- LaFe4Cm3O12 in Pm, #6: r²SCAN+U total magnetization 7 μB per formula unit, volume magnetization μ0M 0.34 T
- Cm5Ru2O12 in C2/m, #12: r²SCAN total magnetization 0.00 μB per formula unit
- Rb2LiCmCl6 in Fm-3m, #225: r²SCAN+rVV10 total magnetization 7 μB per formula unit, volume magnetization μ0M 0.29 T
- Li3CmTe3 in R-3: r²SCAN+rVV10 total magnetization 0.00 μB per formula unit
- SrCrCmZrO6 in R3m: r²SCAN+U total magnetization 0.00 μB per formula unit
- BaCuCmS3 in Cmcm: r²SCAN total magnetization 0.00 μB per formula unit
- Li3Cm(BO3)2 in P21/c: r²SCAN total magnetization 0.00 μB per formula unit
- Rb2LiCmBr6 in Fm-3m, #225: r²SCAN+rVV10 total magnetization 7 μB per formula unit, volume magnetization μ0M 0.25 T
- CmSiS3 in P21/c, #14: r²SCAN total magnetization 7 μB per formula unit, volume magnetization μ0M 0.74 T
- KCmNb6Cl18 in R3, #146: r²SCAN+rVV10 total magnetization 7 μB per formula unit, volume magnetization μ0M 0.13 T
- Cm2SiI2 in P-3m1, #164: r²SCAN+rVV10 total magnetization 14 μB per formula unit, volume magnetization μ0M 0.97 T, spin polarization ratio at the Fermi level 100 %
- Ca4CmO(BO3)3 in Cm, #8: r²SCAN total magnetization 0.00 μB per formula unit
- Y3CmZr4O14 in R-3m: r²SCAN total magnetization 7 μB per formula unit, volume magnetization μ0M 0.28 T
- Rb2KCmF6 in P21/c, #14: r²SCAN total magnetization 7 μB per formula unit, volume magnetization μ0M 0.39 T
- Cm2SiCl2 in P-3m1, #164: r²SCAN+rVV10 total magnetization 0.00 μB per formula unit
- Cm2GeBr2 in P-3m1, #164: r²SCAN+rVV10 total magnetization 0.00 μB per formula unit
- Li3CmAs2 in P-3m1, #164: r²SCAN total magnetization 7 μB per formula unit, volume magnetization μ0M 0.75 T
- CmPN2 in C2/c, #15: r²SCAN total magnetization 0.00 μB per formula unit
- Na3CmCl6 in R3, #146: r²SCAN+rVV10 total magnetization 7 μB per formula unit, volume magnetization μ0M 0.31 T
- Cm(CO3)F in P-62m, #189: r²SCAN total magnetization 0.00 μB per formula unit
- Cs2NaCmBr6 in Fm-3m, #225: r²SCAN+rVV10 total magnetization 7 μB per formula unit, volume magnetization μ0M 0.23 T
- LuCmN2 in R-3m: r²SCAN total magnetization 7 μB per formula unit, volume magnetization μ0M 1.40 T, spin polarization ratio at the Fermi level 72 %
- BaCuCmSe3 in Cmcm, #63: r²SCAN+rVV10 total magnetization 0.00 μB per formula unit
- MnCmO4 in I41/amd, #141: r²SCAN+U total magnetization 0.00 μB per formula unit